Calculated properties

With rev-vdW-DF2//r2SCAN+rVV10, we obtain for the reaction O-H* + Ga(NMe2)3 → O-Ga(NMe2)2* + HNMe2 (first ligand exchange) on hydroxylated bixbyite In2O3(111), with 3.4 bridging OH per nm² (1.78 nm² cell) (remark: not checked against measurements; the path is probably at a poor site) a reaction energy (from the separated reactants to the separated products) of -1.69 eV and a reaction energy (from the separated reactants to the adsorbed products, before desorption) of -1.66 eV.
Calculations on the homogeneous gas reaction in which GeCl3CH3 and Al(CH3)3 swap ligands to yield GeCl2(CH3)2 and Al(CH3)2Cl with PBE0-D3(BJ)//ωB97X-D3(BJ) (remark: not checked against measurements) yield a reaction enthalpy at 298 K of -102.0 kJ/mol.
With DD-r2SCAN, we obtain for substitutional Ir in diamond (C) (total magnetic moment 1 μB for q = 0 and 0 μB for q = -1) (remark: such values missed their lab check) an emission width at 0 K (electron capture at charge 0) of 0.20 eV and an emission width at 0 K (hole capture at charge -1) of 0.17 eV.
Calculations on a C atom (bonded to 3 H and N; one of 4 alike) of intact adsorbed SiMe2(NMe2)2 on fluorinated wurtzite ZnO(10-10), with 11.9 F per nm² (coverage 0.75 per nm²) with PBEsol ΔSCF on r2SCAN+rVV10 geometries (remark: not checked against measurements; the surface is metastable, as it has a lower form; a bond of the surface opens) yield a core-level C 1s binding-energy shift (relative to C bonded to 3 H and N in gaseous SiMe2(NMe2)2) of 0.70 eV.
With DD-PBE0 on r2SCAN geometries, we obtain for an excess Ti atom in non-crystalline Al2O3 (+1 charge state, Fermi level at the middle of the gap, averaged over supercells using the most stable site in each) (remark: not checked against measurements; a learned potential made the glass; charge or spin leaves the guest in some cells; an electronic state is unsure) a solution energy (against a free Ti atom) of -4.38 eV.
Calculations on intact adsorbed NH3 on amorphous SiO2 with 4.1 F per nm² (coverage 0.69 per nm²) with r2SCAN on r2SCAN+rVV10 geometries (remark: one small patch, and a learned potential made the glass; the surface is metastable, as it has a lower form) yield a shift of the vacuum level by the adsorbate (relative to the adsorbate-free surface) of -0.82 eV.
With LAK with a full core hole on r2SCAN geometries, we obtain for an O atom (neighbours Ga at 1.86 Å (which has 4 O), Ga at 1.89 Å (4 O), Ga at 1.95 Å (5 O)) in In-Ga-O in the amorphous phase (In:Ga at. ratio 1:5) (pristine structure from quench run 7, 1 eV line broadening, absolute energy scale set by the measured peak of ZnO) (remark: not checked against measurements; a learned potential made the glass) a peak cross-section of the O K-edge absorption (1st of 3 peaks) of 1.40 Mb, a peak cross-section of the O K-edge absorption (2nd of 3 peaks) of 1.08 Mb and a peak cross-section of the O K-edge absorption (3rd of 3 peaks) of 0.62 Mb.
Calculations on the Al(CH3O)I2* → Al(CH3O)I* + I* step on Al-terminated D0₂₃-ZrAl3(110) with rev-vdW-DF2 yield a Al-I distance in the transition state (breaking bond) of 2.96 Å, a magnitude of the transition state's imaginary frequency (rigid slab) of 11 cm-1, a net Bader charge on the adsorbate in the transition state of -1.18 e and a zero-point correction to the forward barrier of -0.01 eV.
With transition-state theory on r2SCAN+rVV10, we obtain for the reaction N2H4 → NHNH2* + H* (dissociative adsorption) on bare a-InGaZnO4 (periodic cell with a 1.16 nm² cross section) (remark: this method missed its lab check on barriers; a lower path may exist; one patch of a glass that a learned potential made) a log10 of the rate constant of crossing the barrier in s⁻¹ (from the adsorbed state, 100 °C) of 1.0, a log10 of the rate constant of crossing the barrier in s⁻¹ (from the adsorbed state, 200 °C) of 3.6, a log10 of the rate constant of crossing the barrier in s⁻¹ (from the adsorbed state, 300 °C) of 5.2 and a log10 of the rate constant of crossing the barrier in s⁻¹ (from the adsorbed state, 400 °C) of 6.4.
With PBE0-D3(BJ)/SMD//B3LYP-D4, we obtain for the rupture of the Si–N linkage of Si(OH)3–NHSiH3 (a molecular model of silicon nitride) on reaction with the F⁻ ion in water (2 extra explicit H2O, [etchant] = 1 M, associative alternative to the lowest pathway found) (remark: this method missed its lab check; ωB97M-V's Si-N barriers are far below those from measured etch rates) a Gibbs energy barrier at 25 °C (largest rise from the reactants or any minimum reached first) of 55.5 kJ/mol.
With DFT (r2SCAN), we obtain for the 14 non-hydroxyl O atoms (those within 4 Å of the defect) at interstitial H (charge +1; as a hydroxyl; nearest metals Zn at 2.3 Å, Zn at 2.4 Å, In at 2.5 Å, In at 2.7 Å and Zn at 2.9 Å) in In-Zn-O in the amorphous phase (In:Zn at. ratio 1:5) (remark: not checked against measurements; a learned potential made the glass; without the cell's charged background, about 0.2 eV higher per unit of positive charge) a mean initial-state O 1s binding-energy shift (relative to the same atoms without the defect) of 0.07 eV.
Calculations on the dissociation of adsorbed N2H4 into adsorbed NH2NH and H on Ir(211) at an EtCp precoverage of 1.6 nm⁻² (simulation cell of 1.82 nm² in the surface plane) with optB88-vdW//rev-vdW-DF2 (remark: not checked against measurements) yield a reaction energy (each species adsorbed separately) of -0.69 eV.
Calculations on a surface Zr atom (bonded to 6 O, and to O of the adsorbate; 1.3 Å below the adsorbate-free surface's top heavy atom) beside intact adsorbed H2O2 on hydroxylated (-111) surface of monoclinic ZrO2 with 4.5 bridging OH groups per nm² (areal coverage of 0.75 per square nanometer) with PBEsol ΔSCF on r2SCAN+rVV10 geometries (remark: its lab check passed, but had no case like this; its calibration, in a metal, may not carry over; at best metastable, as a reacted form is lower; a bond of the surface opens; less sure for a transition metal in a compound) yield a core-level Zr 3d5/2 binding energy (from the vacuum level of the adsorbate-free surface, calibrated to one measured line) of 186.07 eV.
With DFT (r2SCAN), we obtain for nitrogen trapped by the molybdenum vacancy in MoP (molybdenum phosphide) [P-6m2, #187] (N coordination: 3 P + 1 Mo) a shortest N-P distance of 1.79 Å, a shortest N-Mo distance of 2.17 Å and a distance of N from the nearest ideal Mo site (a vacated one) of 1.17 Å.
Calculations on AlN (wurtzite), Li content 4.17% and P content 4.17% of cation sites (no applied stress, one quasirandom Al44Li2P2N48 supercell, single-domain homogeneous reversal by way of the h-BN-type structure) with DFT (r2SCAN) (remark: the same calculation in r2SCAN+rVV10 missed its lab check; real films switch at far lower fields) yield an intrinsic coercive field from the path's steepest slope (forward) of 31.6 MV/cm and an intrinsic coercive field from the path's steepest slope (backward) of 31.4 MV/cm.
Calculations on F on O's site in amorphous In-Ga-Zn oxide (In:Ga:Zn = 2:1:2) (at an O site originally bonded to Ga at 1.90 Å, In at 2.04 Å, In at 2.11 Å, Fermi level at the conduction band minimum, against ½F2 and ½O2) with HISS (remark: a learned potential made the glass; not checked against measurements; one site in one model) yield a formation energy (charge +1) of -1.35 eV.